{"formula": "trigonal ordered MgS0.25Se0.75", "sg": "P3m1", "xc": "PET-OMat-S (machine-learned potential)", "bulk modulus [GPa]": 47}